1. Si2Zr (space group No. 63), one added atom of chlorine, having taken the site of one Si, which it pushed off: r2SCAN (remark: not checked against measurements; a lower pair with a displaced host atom isn't counted; a host atom left its site as it relaxed) E_f − E_f,min for Cl sites, Zr-rich limit bounded by zero native defect formation energy 3.50 eV, E_f − E_f,min for Cl sites, Si-rich limit bounded by zero native defect formation energy 1.94 eV, relative formation energy of Cl (most stable site = 0) at chemical potentials midway between the two limits 2.72 eV
2. SiY (space group No. 63), interstitial Cl: RPBE (remark: not checked against measurements) E_f − E_f,min for Cl sites, Si-rich limit bounded by zero native defect formation energy 0.71 eV